Computed values

| Compound | Case | Method | Remark | Result |
|---|---|---|---|---|
| gas-phase ion-pair formation e⁻ + Co(acac)(CO) → Co(acac)⁻ + CO⁺ + e⁻ | acac: acetylacetonato | PBE0-D3(BJ)//ωB97X-D3(BJ) | not checked against measurements | thermochemical onset at 0 K 15.47 eV |
| gallium zinc oxide (amorphous, 5 Ga per 1 Zn) | O atom (bonded to 3 Ga; 3.28 Å from the defect) at an O vacancy (charge 0; the missing O was bonded to 3 Ga; nearest metals Ga at 1.5 Å, Ga at 1.5 Å, Ga at 2.0 Å, Ga at 3.2 Å and Zn at 3.3 Å) | HSE06 on r²SCAN geometries | such values missed their lab check; a learned potential made the glass | ¹⁷O C_Q 5.27 MHz |